A neutral Pd vacancy in ThCr2Si2-type BaPd2As2 (I4/mmm) (25-atom cell, from the pure elements) was studied in r2SCAN meta-GGA, where its formation energy equals 0.8 eV. A neutral Mo vacancy in TaMoS2Se2 (P-6m2) (24-atom cell, from the pure elements) was studied in optB88-vdW, where its formation energy equals 4.7 eV. Within revPBE+D3(BJ), a neutral Se-on-Sb antisite defect (SeSb) (site 3 of 3) in BiSb$_3$Se$_2$Te$_4$ (Cm) (relative to the pure elements, supercell of 30 atoms) (remark: doubtful: it includes the strain energy of another functional's geometry) is found to have a formation energy of 1.3 eV. A neutral W antisite on the Te site (next to 3 W) in NbWTe4 (P-6m2, #187) (24-atom cell, from the pure elements) was studied in rev-vdW-DF2, where its formation energy equals 4.1 eV. Within PET-MAD-S 1.6 (machine-learned potential), neutral interstitial N (N$_{\mathrm{i}}$) in hexagonal close-packed palladium (relative to the pure elements, supercell of 36 atoms) is found to have a formation energy of 0.8 eV. The neutral Mg vacancy (VMg) (next to 12 Cu and 4 Mg) in ordered Mg$_{0.75}$Cd$_{0.25}$Cu$_2$ (P$\bar{4}$m2) (relative to the pure elements, supercell of 24 atoms) was studied in DFT (PBEsol), where its formation energy equals 1.8 eV. Neutral interstitial Si (Si$_{\mathrm{i}}$) in fluorite-type cobalt disilicide (24-atom simulation cell, Co-rich chemical potentials) was studied in DFT (PBE), where its formation energy equals 2.8 eV. Within DFT (PBE), the neutral Cs vacancy (VCs) (next to 1 Br, 6 Cs and 3 P) in Cs$_4$PBr (R$\bar{3}$m) (relative to the pure elements, supercell of 24 atoms) is found to have a formation energy of 0.9 eV.